Formula & Space group & Case & Functional & Theoretical band gap [eV] \\
\hline
tetragonal Cs$_2$CuBrCl$_6$ & #139 & - & CAM-B3LYP & 4.2 \\
Pt2AuTe6 & P-31m & - & HISS+SOC & 0.0 \\
tetragonal ScZrTaO$_6$ & #102 & at 10 GPa & DD-RSH-CAM & 6.0 \\
monoclinic AgAuPbO$_2$ & #15 & - & HSE06 hybrid DFT & 1.7 \\